{"formula": "Mg2HgZn3Te6", "sg": "P3m1", "xc": "HSE", "volume per atom [Å3/atom]": 32}
{"formula": "Ga2ZnMgSr", "sg": "I-4m2, No. 119", "case": "at a pressure of 4 GPa", "xc": "HSE", "volume per atom [Å3/atom]": 21}
{"formula": "SnSi2Ge3N8", "sg": "Pm, No. 6", "xc": "GGA-PBEsol", "volume per atom [Å3/atom]": 12}
{"formula": "Mn2LaGe2N", "sg": "Cmmm, No. 65", "case": "(001)-plane biaxial strain: -2%", "xc": "PET-OMat-S (machine-learned potential)", "volume per atom [Å3/atom]": 15}